Calculated properties

r2SCAN+rVV10 gives the etch step (*C)3SiH + H2O2(g) → (*C)2SiH(OH) + *C(OH) (H2O2 breaking the Si-C back bond) on H-covered 4H-SiC(0001) with one adatom bound to each topmost Si (0.98 nm² supercell) (remark: on the hexagonally stacked one of this polytype's two terraces; other bonds change too) a zero-point energy correction to the reaction energy relative to the separated reactants of 0.15 eV. PBEsol on HSE06 geometries predicts that Sn on Hf's site next to interstitial O in monoclinic HfO2 [P21/c] (charge +1, spin 1/2, about C1 symmetry, nucleus: Sn with 7 O at 2.03 to 2.40 Å, part of the defect, 2.84 Å from the atom with the most spin) has a Voronoi spin population of the atom of 0.005 electrons. DFT (LDA) gives a parallel CdCl₂/ZrSe₂ bilayer (CdCl₂ on top) halfway between AbC AbC and AbC BcA stacking (stacking written from the bottom layer up, anion sites capitalized, lattice mismatch fully accommodated by strain) (remark: not checked against measurements) a relative energy with respect to AbC AbC stacking of 19.50 meV per unit cell, an interlayer separation measured between the facing planes of atoms of 3.049 Å and an electrostatic potential jump from the vacuum below to the vacuum above of 80.3 mV. DFT-r2SCAN gives a Zn atom (bonded to 5 O; 3.16 Å from the defect) at an O vacancy (charge 0; the missing O was bonded to 3 Ga; nearest metals Ga at 1.5 Å, Ga at 1.8 Å, Ga at 2.4 Å, Zn at 3.2 Å and Ga at 3.5 Å) in amorphous gallium-zinc oxide (5:1 Ga:Zn) (remark: such values missed their lab check; a learned potential made the glass) a nuclear quadrupole coupling constant C_Q of ⁶⁷Zn of -24.4 MHz and a quadrupole asymmetry parameter η of 0.87. r2SCAN with semicore states predicts that a Zn atom (bonded to 4 O at 1.90 to 2.09 Å) (the lower in coupling of 2 such) in amorphous In-Zn oxide (In:Zn = 2:1) (defect-free, quenched sample 7) (remark: such values missed their lab check; a learned potential made the glass) has a nuclear quadrupole coupling constant C_Q of ⁶⁷Zn of -25.9 MHz. LAK on r2SCAN geometries predicts that an O atom (neighbours Ga at 1.83 Å (which has 4 O), In at 2.03 Å (4 O), In at 2.14 Å (6 O); 4.2 Å from the defect) at an O vacancy holding one H (charge 0; as H on metal; the missing O was bonded to 1 In and 2 Zn; nearest metals Zn at 1.7 Å, Zn at 2.0 Å, In at 2.3 Å, Zn at 3.0 Å and Zn at 3.1 Å) in amorphous oxide with a metal composition of In:Ga:Zn = 1:1:2 (remark: a learned potential made the glass; this form is never the stable one in HSE06) has a site-projected s spin magnetisation (PAW sphere) of 0.004 electrons and a n_p↑ − n_p↓ within the atomic PAW sphere of 0.058 electrons. PBE0-D3(BJ) on r2SCAN+rVV10 geometries predicts that the reaction Ca-O + NH3 → Ca-NH2 + H-O of one molecule with one Ca-O bond in CaMgSi₂O₆ with an amorphous structure (one representative 2.36 Å Ca–O bond, attacked Ca bonded to 6 O, leaving O bonded to 1 Si, 1 Mg and 1 Ca at 104° and 129° to the bond) (remark: not checked against measurements; a learned potential made the glass; other bonds change too; the search is unsure in glasses with a metal) has an E(pre-reaction complex) − E(empty glass) − E(free molecule) of -0.51 eV. DFT-r2SCAN gives polar orthorhombic Hf₀.₅Zr₀.₅O₂ (space group Pca2₁) ((101) epitaxial film, biaxial strain of +2%, alloy modelled by one Hf₁₆Zr₁₆O₆₄ SQS, spatially uniform switching where the spacer layers turn polar and the polar layers turn into spacers) (remark: not checked against measurements) a P_s along c (ΔP/2) of 45.7 μC/cm². LC-ωPBE-D3(BJ)/SMD//B3LYP-D4 predicts that the aqueous cleavage of the Si-O bond of Si(OSiH3)2(OH)-OSiH3 (a cluster model of SiO2) by H3PO4 with H3O⁺ (3 further explicit waters, etchant at 1 mol/L, its parts already together, associative path) (remark: this method missed its lab check; the change with temperature is unreliable) has a log10 of the Eyring rate constant per bond (s⁻¹) at 80 °C and 1 M preassociated etchant of -0.1 and a log10 of the Eyring rate constant per bond (s⁻¹) at 160 °C and 1 M preassociated etchant of 0.1. r2SCAN ΔSCF on r2SCAN+rVV10 geometries predicts that a C atom (in C8H21N2Sn; bonded to 3 H and N; one of 4 alike) of the adsorbed product of the step O-H* + Sn(tBu)(NMe2)3 → O-Sn(tBu)(NMe2)2* + HNMe2 on α-cristobalite SiO₂ (101) with silanol number α_OH = 4.9 nm⁻² (single silanols) (adsorbed at an areal density of 0.61/nm²) (remark: not checked against measurements; the product may have lower forms) has a core-level C 1s binding-energy shift (relative to C bonded to 3 H and N in gaseous Sn(tBu)(NMe2)3) of 0.52 eV, an initial-state part of the C 1s shift (relative to C bonded to 3 H and N in gaseous Sn(tBu)(NMe2)3) of 1.13 eV and a final-state (screening) part of the C 1s shift (relative to C bonded to 3 H and N in gaseous Sn(tBu)(NMe2)3) of -0.61 eV. rev-vdW-DF2 gives Co(tmeda)(CH3)Cl adsorbed on Co(0001) (tmeda: tetramethylethylenediamine) (remark: some starts fell apart, so it may be short-lived) a sum of net atomic Bader charges over the adsorbate of -0.36 e and a work function change upon adsorption at one adsorbate per 1.33 nm² of -1.63 eV. DFT-HSE06 gives the Al_La–Al_La pair in hexagonal lanthanum sesquioxide [P3̄m1] (charge +1, spin 1/2, about C1 symmetry, nucleus: La with 7 O at 2.31 to 2.75 Å, 2.75 Å from the atom with the most spin) a Voronoi spin population of the atom of 0.009 electrons, a l = 0 projected spin population in the atom's PAW sphere of 0.001 electrons, a N_p↑ − N_p↓ in the atom's PAW sphere of 0.008 electrons, a N_d↑ − N_d↓ in the atom's PAW sphere of -0.002 electrons and a f component of the site's PAW-sphere spin magnetisation of 0.002 electrons. r2SCAN-D4//ωB97X-D3(BJ) predicts that the gas-phase oxidative addition IrCl(CO)2 + CH4 → IrH(CH3)Cl(CO)2 (remark: the same calculation in ωB97M-V missed its lab check on transition metals' reaction enthalpies) has a molar reaction enthalpy Δ_rH at T = 298 K of 0.7 kJ mol⁻¹. LAK on r2SCAN geometries gives an O atom (bonded to 2 Ga and 1 Zn; 1.97 Å from the defect) at interstitial H (charge +1; as a hydroxyl; nearest metals Ga at 2.4 Å, Zn at 2.4 Å, Ga at 2.6 Å, Ga at 3.1 Å and Ga at 3.3 Å) in amorphous Ga-Zn oxide (Ga:Zn = 2:1) (remark: such values missed their lab check; a learned potential made the glass) a ¹⁷O NMR quadrupolar coupling parameter C_Q of -4.46 MHz. DFT-r2SCAN gives the V_O–N_O pair in rutile germanium(IV) oxide (charge +4, C1 but nearly Cs symmetry, local vibrational mode: the 2nd highest of 2, mainly a stretch of Ge-N) (remark: its lab check passed, but had no case like this) a Δω_harm (¹⁴N → ¹⁵N at the defect N) of -27.5 cm^-1. binary-encounter-Bethe (BEB) theory on Hartree-Fock orbitals with an ωB97M-V threshold predicts that gaseous HBr (name: hydrogen bromide) (remark: this method missed its lab check) has a total electron ionization (EI) cross-section maximum of 4.60 Å². DFT-r2SCAN predicts that an In atom (with a share of the trapped electrons; neighbours O at 2.10, 2.10 and 2.14 Å; nearest metal Zn at 2.59 Å; 3.96 Å from the defect) at interstitial H (charge -1; as a hydroxyl; nearest metals Zn at 2.6 Å, Zn at 2.6 Å, In at 2.6 Å, In at 2.8 Å and In at 2.8 Å) in amorphous In-Ga-Zn oxide (In:Ga:Zn = 2:1:3) (remark: such values missed their lab check, which had only other elements; a learned potential made the glass; it may ionize in a larger cell; metals trap two of the electrons, and in HSE06 such forms are almost never as stable as charge +1; includes a lasting rearrangement of the glass) has a ¹¹⁵In quadrupolar coupling constant C_Q of -265 MHz and a quadrupole asymmetry parameter η of 0.85. HISS + one-dimensional multiphonon theory with HSE06 coupling gives the point defect Mo_Al in α-aluminum(III) oxide [R3̄c] (overall spin moment 0 μB when the defect charge is -3, 1 μB when it is -4, metastable arrangement when it is -3) (remark: a lower electronic state was found; an unsure charge correction; the repulsion is overstated; depends on where the coupling is taken; such values missed their lab check badly, and real capture can be far faster) an electron trapping cross-section at 300 K, direct multiphonon mechanism, trap charge -3 before capture of 2.9e-23 cm². DFT-r2SCAN gives the point defect O_As in aluminium arsenide (charge -1, Cs symmetry, local vibrational mode: the 5th highest of 8, mostly of atoms other than the defect's O, in a phonon gap) (remark: its lab check passed, but had no case like this) an ω_harm of 260 cm^-1. rev-vdW-DF2//r2SCAN+rVV10 predicts that the etch step *IrF5 + *F → IrF6(g) (the Ir is an adatom, and takes F from the terrace) on Ir(111) with 8.8 F per nm² on its terrace (1.02 nm² cell) (remark: not checked against measurements; the open-shell product is less sure; the path was followed in a higher electronic state) has a desorption energy of the gaseous reaction product of 1.79 eV. DFT-HSE06 predicts that Si on Ga's site with added H near the interface of Al2O3 on GaN(0001) (6.1 Å into the GaN from interface 1, the Ga face, (0001), of GaN against Al2O3) (remark: one site in one model; the passivant doesn't stay bonded at the defect; not checked against measurements) has a passivation energy ΔE_pass w.r.t. molecular H₂ at E_F − E_VBM = E_g/2 in GaN (< 0 if exothermic) of 1.13 eV. LAK on r2SCAN geometries gives an O atom (neighbours In at 2.08 Å (which has 4 O), In at 2.10 Å (4 O), In at 2.17 Å (5 O); 2.58 Å from the defect) at an O vacancy holding one H (charge +1; as H on metal; the missing O was bonded to 2 In and 1 Ga; nearest metals Ga at 1.7 Å, In at 2.2 Å, In at 2.3 Å, Ga at 3.0 Å and Zn at 3.1 Å) in low-density amorphous InGaZnO₄ (4.75 g/cm³) (remark: such values missed their lab check; a learned potential made the glass) a ¹⁷O NMR quadrupolar coupling parameter C_Q of 4.91 MHz and a quadrupole asymmetry parameter η of 0.08. DD-PBE0 on HSE06 geometries predicts that the point defect Sb_N in aluminium nitride (charge +1, spin 1/2, about C3v symmetry, nucleus: Al with 4 N at 1.87 to 2.12 Å, 1 Sb at 2.55 Å and 3 Al at 2.61 Å, 2.55 Å from the atom with the most spin) has an aluminum-27 nuclear quadrupole coupling eQV_zz/h of 13.3 MHz and a Voronoi spin population of the atom of 0.089 electrons. LC-ωPBE-D3(BJ)/SMD//B3LYP-D4 gives NH₃-assisted hydrolysis of the In–P bond in the InP cluster model In(OH)₂(H₂O)-PH₂ in aqueous solution (3 additional explicit water molecules, 1 M etchant, hydrolysis) (remark: this method missed its lab check; includes the metal's uptake of water; the metal may hold too few waters) a Gibbs energy at 25 °C of the hydrogen-transfer transition state TS1 with respect to the infinitely separated reactants of 60.3 kJ mol⁻¹.